{"compound": "KZnSb", "space_group": "P6_3/mmc", "method": "DD-RSH-CAM with spin-orbit coupling", "calculated VBM–CBM gap [eV]": 1.42}